DFT results

## hydroxylated wurtzite ZnO(0001) (5.6 bridging OH/nm²), surface Zn atom (bonded to 5 O; 1.2 Å below the adsorbate-free surface's top heavy atom; one of 2 alike) beside reacted H2S (split into SH (on Zn) and H (on O)), adsorbate coverage of 0.92 per nm²
HSE06 ΔSCF on r²SCAN+rVV10 geometries results
remark: its lab check passed, but had no case like this; the slab has an unscreened polarization field; the slab's own field lowers the top's lines by roughly 0.2 eV against the substrate's; its calibration, in a metal, may not carry over; other products may be lower
Zn 2p3/2 BE (vs. E_vac of the adsorbate-free surface, one-point calibration to experiment): 1024.33 eV

## clean a-InGaZnO4 slab, surface Zn atom (bonded to 3 O, and to O of the adsorbate; 2.7 Å below the adsorbate-free surface's top heavy atom) beside intact adsorbed H2O2, adsorbate coverage of 0.86 per nm²
r²SCAN ΔSCF on r²SCAN+rVV10 geometries results
remark: its lab check passed, but had no case like this; one small patch, and a learned potential made the glass; its calibration, in a metal, may not carry over; at best metastable, as a reacted form is lower
Zn 2p3/2 BE (vs. E_vac of the adsorbate-free surface, one-point calibration to experiment): 1027.26 eV